{"formula": "interface of AlAs1−xSbx (x = 0.25) with AlAs, coherently strained to (001)-oriented GaAs", "xc": "HSE06 + spin-orbit coupling", "electron barrier from the first layer into the second [eV]": 0.0534, "hole barrier from the first layer into the second [eV]": 0.512, "calculated first layer's gap [eV]": 1.41, "calculated second layer's gap [eV]": 1.97}
{"formula": "Hf3Ge2 on Si(111)", "xc": "r2SCAN", "interface energy [J/m²]": 0.405}
{"formula": "Au (111) (Fm-3m)/ZnS (0001)A (P6_3mc) [4H polytype] junction", "xc": "r²SCAN+rVV10", "remark": "this method failed a lab check: work of separation", "work of separation [J/m²]": 1.07}
{"formula": "SrIn2P2 (0001) (P6_3/mmc) deposited on LaOF (101) (P4/nmm)", "xc": "r²SCAN+rVV10 with HSE06 band edges", "valence offset (film less substrate) [eV]": 2.90, "conduction offset (film less substrate) [eV]": -2.49}
{"formula": "F-43m YPtSb(110) on P42/mnm SnO2(100)", "xc": "r²SCAN+rVV10", "work of separation [J/m²]": 1.67, "shortest distance across [Å]": 2.05, "interface dipole [eV]": -2.16}
{"formula": "ZnS (110) (F-43m) deposited on SrUO4 (11-20) (R-3m)", "xc": "r²SCAN+rVV10 with HSE06 band edges", "valence offset (film less substrate) [eV]": 1.88, "conduction offset (film less substrate) [eV]": 1.92}
{"formula": "YNi2 (111) (Fd-3m) on a GeO2 (101) (P4_2/mnm) substrate", "xc": "r²SCAN+rVV10 with HSE06 band edges", "remark": "this method failed a lab check: a barrier's change between two metals on one substrate", "electron barrier [eV]": -0.123, "hole barrier [eV]": 3.87}
{"formula": "Ge (100) (Fd-3m)/SrSnO3 (010) (Pnma) junction", "xc": "r²SCAN+rVV10", "work of separation [J/m²]": 1.54, "shortest distance across [Å]": 1.83, "interface dipole [eV]": 0.436}